First-principles data

P2 Ta1 (space group C2/m) / r2SCAN / lightness (L*): 74 / CIELAB a* (+ red, − green): -1 / color parameter b*: 2 / CIE 1976 a,b chroma: 2
B4 Nb1 Zr1 (space group Immm) / r2SCAN / lightness (L*): 77 / CIELAB a* (+ red, − green): 3 / color parameter b*: 8 / CIE 1976 a,b chroma: 9
C3 Zr4 (space group C2/m) / r2SCAN / lightness (L*): 70 / CIELAB a* (+ red, − green): 1 / color parameter b*: 2 / CIE 1976 a,b chroma: 3
Co2 Ge1 Ni1 (space group I4/mmm) / r2SCAN / lightness (L*): 81 / CIELAB a* (+ red, − green): 1 / color parameter b*: 1 / CIE 1976 a,b chroma: 2
In2 Mg4 Ni1 Pt1 (space group P6̄m2) / r2SCAN / lightness (L*): 81 / CIELAB a* (+ red, − green): -1 / color parameter b*: 3 / CIE 1976 a,b chroma: 3
Mg1 Sc2 Zr4 (space group Cmmm) / r2SCAN / lightness (L*): 79 / CIELAB a* (+ red, − green): 1 / color parameter b*: 0.00 / CIE 1976 a,b chroma: 1
In4 La1 Rh2 Y1 (space group Amm2) / r2SCAN / lightness (L*): 75 / CIELAB a* (+ red, − green): 3 / color parameter b*: -3 / CIE 1976 a,b chroma: 4
Ca1 Pt5 (space group P6/mmm) / r2SCAN / lightness (L*): 84 / CIELAB a* (+ red, − green): 0.00 / color parameter b*: 4 / CIE 1976 a,b chroma: 4
Ag1 In3 Pd4 Sr2 (space group P4̄m2) / r2SCAN / lightness (L*): 83 / CIELAB a* (+ red, − green): 5 / color parameter b*: 12 / CIE 1976 a,b chroma: 13
TiRu3Ga2 (space group P4/mmm) / r2SCAN / lightness (L*): 75 / CIELAB a* (+ red, − green): -3 / color parameter b*: -5 / CIE 1976 a,b chroma: 6
Co3 Rh1 Ti4 (space group R3̄m) / r2SCAN / lightness (L*): 76 / CIELAB a* (+ red, − green): 0.00 / color parameter b*: -3 / CIE 1976 a,b chroma: 4
Ga6 Sr1 Zn2 (space group P4/mmm) / r2SCAN / lightness (L*): 90 / CIELAB a* (+ red, − green): 0.00 / color parameter b*: -1 / CIE 1976 a,b chroma: 1